crystal	space group	functional	result
O3-NaScO2	-	Boltzmann equation in r2SCAN	proportion of κL due to wave-like phonon tunnelling at 300 K (Boltzmann equation, r2SCAN) 1.68 %; highest-to-lowest directional ratio of lattice thermal conductivity κl at 300 K obtained by solving the BTE with r2SCAN force constants 2.22; minimum over directions of the lattice thermal conductivity κl at 300 K from r2SCAN Boltzmann transport 6.93 W/(m K); mean ratio of phonon line width to phonon frequency at 300 K (DFT-BTE, r2SCAN) 1.67 %; average lattice thermal conductivity at 300 K (r2SCAN) 12.6 W/(m K)
Y5BSe4	I4/m	r2SCAN	shear modulus 52 GPa; tensile modulus 128 GPa